When NH3 adsorbed on a full inhibitor layer of (dimethylamino)trimethylsilane (bound by SiMe3(NMe2) + H* → SiC3H9* + C2H7N; 0.7 per nm²) on SiOCH model surface of methylated a-SiO2 (2.8 Si-CH3/nm², 1.4 OH/nm²) (cell footprint 1.45 nm²) is calculated with rev-vdW-DF2//r2SCAN+rVV10 (remark: r2SCAN+rVV10 missed its lab check on layers' densities and losses; one patch of a glass that a learned potential made; the slab may have a lower form), the molecular adsorption energy (negative if bound) is -0.36 eV.
We ran RPBE on Bi solute atom at the [001] symmetric tilt Σ5 (210) grain boundary in face-centred cubic Cu (area per solute atom of 0.86 nm²) (remark: only its sign in r2SCAN was checked against measurements) and found that its Rice-Wang embrittlement energy per solute atom, signed negative for embrittlers and positive for cohesion enhancers, solute not redistributed after cleavage is -1.53 eV.
We ran HSE06 on r2SCAN geometries on an O atom (bonded to 2 In, 1 Ga and 1 Zn; 3.09 Å from the defect) at an O vacancy holding one H (charge -1; as H on metal; the missing O was bonded to 1 In, 1 Ga and 1 Zn; nearest metals In at 1.8 Å, Zn at 1.9 Å, Ga at 2.1 Å, In at 2.7 Å and In at 3.5 Å) in a-InGaZnO4 (remark: such values missed their lab check; a learned potential made the glass; it may ionize in a larger cell; metals trap two of the electrons, and in HSE06 such forms are almost never as stable as charge +1) and found that its ¹⁷O C_Q is -3.50 MHz.
When the reaction [C5H7N2]* + Ru(tmm)(CO)3 → [C5H7N2]Ru(tmm)(CO)2* + CO (Ru(tmm)(CO)3 = tricarbonyl(trimethylenemethane)ruthenium) at a full inhibitor layer of 1,3-dimethylimidazol-2-ylidene (bound by IMe → C5H7N2* + ½ H2; 3.8 per nm²) on bare Ru(0001) surface (cell footprint 1.57 nm²) is calculated with rev-vdW-DF2//r2SCAN+rVV10 (remark: not checked against measurements; from a constrained structure, not a true saddle), the apparent barrier (transition state vs. separated reactants) is 4.13 eV and the Ea from the adsorbed state is 4.58 eV.
When the gas-phase dissociative electron attachment e⁻ + SiMe2Ph → SiMePh⁻ + CH3 is calculated with B2GP-PLYP-D3(BJ)//ωB97X-D3(BJ) (remark: not checked against measurements), the minimum energy thermochemically required for the reaction at 0 K is 1.82 eV.
When B on C's site next to Mg on C's site in C (Fd-3m) (in its lowest form at each charge) is calculated with r²SCAN, the V_rel (q = +1, EF = VBM) is 10.9 Å3, the relaxation volume ΔV_rel of the +1 charge state, Fermi energy at the conduction band edge is 11.7 Å3, the ∂E^f/∂ε_biax, (001) plane, tensile ε > 0, q = +1, EF = VBM is -548 meV/% and the strain derivative of the defect formation energy under uniaxial tension along [110], charge state +1, Fermi level at the VBM is -270 meV/%.
When In–Sb bond scission in InCl2(H2O)-SbH2, a molecular model of InSb, via acidic hydrolysis with H3O⁺ in water (3 more waters included explicitly, 1 mol dm⁻³ etchant, proceeds by hydrolysis) is calculated with r2SCAN-D4/SMD//B3LYP-D4 (remark: this method missed its lab check; includes the metal's uptake of water; the metal may hold too few waters), the relative Gibbs energy of the pre-reactive complex (25 °C, separated reactants as zero) is 24.5 kJ/mol, the Gibbs energy of the first transition state relative to the separated reactants (2 H transfers, 25 °C) is 101.3 kJ/mol, the Gibbs energy of the reaction intermediate referenced to the infinitely separated reactants (bond still intact, nothing newly coordinated to the metal except water, 25 °C) is 51.0 kJ/mol and the Gibbs free energy change from the separated reactants to the product complex at 25 °C is 39.9 kJ/mol.
We ran transition-state theory on r2SCAN+rVV10 on HfCl4 adsorbed on a full inhibitor layer of bis(dimethylamino)dimethylsilane (bound by SiMe2(NMe2)2 → SiC6H17N2* + ½ H2; 0.7 per nm²) on bare Co(0001) surface (A = 1.47 nm², P = 10 Pa) (remark: not checked against measurements; with estimated vibrations) and found that its lg θeq for molecular adsorption at 250 °C, with no reactions considered is 0.0.
When an O atom (bonded to 3 In and 1 Zn; 3.70 Å from the defect) at an O vacancy holding one H (charge -1; as H on metal; the missing O was bonded to 1 In, 1 Ga and 1 Zn; nearest metals Zn at 1.8 Å, In at 1.8 Å, In at 2.8 Å, In at 2.9 Å and Ga at 3.1 Å) in non-crystalline In–Ga–Zn oxide with [In]:[Ga]:[Zn] = 4:2:3 is calculated with r²SCAN (remark: not checked against measurements; a learned potential made the glass; metals trap two of the electrons, and in HSE06 such forms are almost never as stable as charge +1; without the cell's charged background, about 0.2 eV higher per unit of positive charge; with the core hole its sign may differ), the ΔEB(O 1s, initial state) with respect to the pristine-film O average is -0.27 eV and the ΔEB(O 1s, initial state) with respect to the same site in the defect-free cell is -0.21 eV.
We ran HSE06 on r2SCAN geometries on a Zn atom (bonded to 5 O; 3.86 Å from the defect) at an O vacancy (charge 0; the missing O was bonded to 1 In and 3 Zn; nearest metals In at 1.5 Å, Zn at 1.7 Å, Zn at 2.4 Å, Zn at 2.4 Å and In at 3.4 Å) in amorphous In-Zn mixed oxide with a molar In-to-Zn ratio of 1:1 (remark: such values missed their lab check; a learned potential made the glass) and found that its ⁶⁷Zn C_Q is 21.6 MHz.
We ran scalar-relativistic ωB97M-V on an isolated neutral Sb–Hf atom pair (most stable electronic state found, E = 0 for the dissociated atoms) (remark: not checked against measurements; lacks spin-orbit coupling, which matters here) and found that its pair interaction energy at an interatomic distance of 1.1 Å is 184.7 eV, its pair interaction energy at an interatomic distance of 1.2 Å is 122.1 eV, its pair interaction energy at an interatomic distance of 1.3 Å is 81.15 eV, its pair interaction energy at an interatomic distance of 1.4 Å is 54.12 eV, its pair interaction energy at an interatomic distance of 1.5 Å is 35.97 eV and its pair interaction energy at an interatomic distance of 1.6 Å is 23.88 eV.
We ran HSE06 ΔSCF on r2SCAN+rVV10 geometries on a surface Al atom (bonded to 3 O, and to F of the adsorbate; 0.5 Å above the adsorbate-free surface's top heavy atom) beside reacted HF (split into F (on Al) and H (on O)) on clean α-Al2O3(0001) (θ = 0.73 nm⁻²) (remark: its lab check passed, but had no case like this; other products may be lower) and found that its Al 2p3/2 BE shift from the substrate signal is -0.04 eV.
We ran r2SCAN+rVV10 on a single Rh adatom on clean TaC(100) (not reacted with the substrate) (remark: this method missed its lab check) and found that its energy gain on adsorption of an isolated atom, E(slab) + E(free atom) − E(adatom/slab) is 4.73 eV.
When F atom transfer from adsorbed AlFI to the Al-terminated Al3Ta(110) surface, leaving AlI* is calculated with rev-vdW-DF2, the length of the breaking Al-F bond in the transition state is 2.54 Å, the ν‡ (magnitude of the imaginary frequency, fixed slab) is 111 1/cm, the net Bader charge of the adsorbate at the transition state is -0.80 e and the E_ZPE(TS) − E_ZPE(IS) is -0.02 eV.
When the gas-phase reaction InMe2(NH2) → InMe2 + NH2 is calculated with ωB97M-V//PBE0-D3(BJ) (remark: not checked against measurements), the bond dissociation enthalpy, ΔH_298 is 324.4 kJ/mol, the reaction Gibbs free energy at 298 K and 1 bar is 278 kJ/mol, the reaction Gibbs free energy at 500 K and 1 bar is 246 kJ/mol and the reaction Gibbs free energy at 700 K and 1 bar is 214 kJ/mol.
When NHNH adsorbed on Ir(211) is calculated with RPBE//rev-vdW-DF2 (remark: the same calculation in rev-vdW-DF2 missed its lab check on binding energies), the adsorption free energy in the harmonic approximation at 200 °C and 10 Pa is -1.01 eV, the adsorption free energy in the harmonic approximation at 300 °C and 10 Pa is -0.75 eV and the adsorption free energy in the harmonic approximation at 400 °C and 10 Pa is -0.50 eV.